Calculated properties

With BEEF-vdW, we obtain for V5Se4 [I4/m] (on the lattice of Cr5Se4) a density of states within about 0.2 eV of the Fermi energy of 0.673 states/eV per atom.
With HISS+SOC, we obtain for YPt2Ge2 [P4/nmm] a density of states within about 0.2 eV of the Fermi energy of 0.428 states/eV per atom.
Calculations on BaLa2SnO6 [P4/mmm] with TASK yield a density of states within about 0.2 eV of the Fermi energy of 0.595 states/eV per atom.
With MS2, we obtain for NbMo [Cmmm] a density of states within about 0.2 eV of the Fermi energy of 0.618 states/eV per atom and an average electron speed at the Fermi level of 7.638 10⁵ m/s.
With vdW-DF-C09, we obtain for Nb7Mo [P4/mmm] (+0.75% biaxial strain in the (110) plane) a density of states within about 0.2 eV of the Fermi energy of 1.296 states/eV per atom.
With r2SCAN+SOC, we obtain for Ti2MoSiGe5 [C2] a density of states within about 0.2 eV of the Fermi energy of 0.298 states/eV per atom.
Calculations on CoNi2Zn [P4/mmm] with MS-B86bl yield a density of states within about 0.2 eV of the Fermi energy of 0.603 states/eV per atom, an average electron speed at the Fermi level of 3.980 10⁵ m/s, a spin polarisation of the electronic states near the Fermi level of -43.06 % and a maximum site-projected spin moment of 1.895 μB.
Calculations on Ti2Nb3Ru5 [P4/mmm] (at 5 GPa) with DFT-HSE06 yield a density of states within about 0.2 eV of the Fermi energy of 0.670 states/eV per atom.
Calculations on iron indium sulfide (FeIn2S4) [I-4] (-0.5% biaxial strain in the (110) plane) with vdW-DF2 yield a density of states within about 0.2 eV of the Fermi energy of 0.522 states/eV per atom, a spin polarisation of the electronic states near the Fermi level of -99.99 % and a maximum site-projected spin moment of 3.210 μB.
With DFT (LDA), we obtain for Sn2Te3 [R-3m] (+3.6% biaxial strain in the (0001) plane) a density of states within about 0.2 eV of the Fermi energy of 0.538 states/eV per atom and a ⟨σ∥⟩ (tension positive) of 1.077 GPa.
Calculations on NiAs-type AuSn (+2% biaxial strain in the (0001) plane) with HSEsol yield a density of states within about 0.2 eV of the Fermi energy of 0.293 states/eV per atom and an average electron speed at the Fermi level of 13.07 10⁵ m/s.
With DFT (LDA), we obtain for ordered Sn0.5Si0.125Ge0.375 [R3m] a density of states within about 0.2 eV of the Fermi energy of 0.118 states/eV per atom.